compound; system; functional; remark; ²⁷Al principal hyperfine constant A_ii (smallest in magnitude) [MHz]; intermediate-magnitude principal component of A(²⁷Al) [MHz]; largest-magnitude principal component of A(²⁷Al) [MHz]
AlN; Ti_Al–Y_Al, charge 0, spin 1/2, about Cs symmetry, nucleus: Al with 4 N at 1.84 to 1.91 Å, 3.22 Å from the atom with the most spin, mean of 2 alike; hybrid DFT (HSE06); the isotropic part lacks core polarization; 0.76; 1.65; 3.13